Computed values

compound & space group & system & method & formation enthalpy [eV] \\
\hline
Na5GdMo4O16 & I41/a & neutral Mo vacancy, Mo-rich & r2SCAN & 11.97 \\
Pb₃ZnNb₂O₉ (PZN) & Cm, monoclinic & neutral V_O center, O-rich chemical potentials & r2SCAN & 4.06 \\
Ca₂Hf₃O₈ (calcium hafnium oxide) & C2/m, monoclinic & neutral V_O center, O-rich chemical potentials & r2SCAN & 7.02 \\
ScGa intermetallic & Pm3̄m, cubic & neutral V_Ga center, Ga-rich chemical potentials & r2SCAN & 1.07 \\
ScSbSe & P4/nmm, tetragonal & neutral V_Se center, Se-rich chemical potentials & r2SCAN & 2.50 \\
ZrTi₃N₄ (zirconium titanium nitride) & Cmmm, orthorhombic & neutral V_N center, N-rich chemical potentials & r2SCAN & 2.98 \\
La₃YO₆ (lanthanum yttrium oxide) & R3̄, rhombohedral & neutral V_La center, La-rich chemical potentials & r2SCAN & 12.74 \\
NiTiTeO₆ & P3̄1c, trigonal & neutral V_O center, O-rich chemical potentials & r²SCAN+U & 2.90 \\